r2SCAN+rVV10 run on Lu3InSe6 (#12) finished: formation energy = -1.69 eV per atom
r2SCAN run on MgOsO4 (#65) finished: formation energy = -1.73 eV per atom
r2SCAN run on TiCuH (#129) finished: formation energy = -0.30 eV per atom
r2SCAN run on V3Re5B4 (#38) finished: formation energy = -0.49 eV per atom